First-principles data

Crystal	Symmetry	Functional	Remark	Result
CrAlSc3N5	Pm, No. 6	DFT-r2SCAN	-	magnetic moment 0.00 μB per atom
SmPd3Al9	R32	DFT-PBEsol	4f moments left out	magnetic moment 0.00 μB per atom
PtPd6CoSi4	P-62m, No. 189	DFT-r2SCAN	the magnetic order is undecided	magnetic moment 0.04 μB per atom
Co3Mn(30-31)	P63/mmc, No. 194	DFT-r2SCAN	-	E_vac − E_F 4.23 eV